{"compound": "clean RuAl(110)", "system": "C atom (in CF; bonded to F, and to Ru of the surface) of reacted CF3 (split into CF (on Ru) and 2 × F (on Al and Ru)), adsorbate coverage of 1.00 per nm²", "method": "RPBE ΔSCF on r2SCAN+rVV10 geometries", "remark": "not checked against measurements; other products may be lower", "C 1s binding energy shift relative to C bonded to 4 H in gas-phase CH₄, with the work function of the adsorbate-free surface added [eV]": -0.43}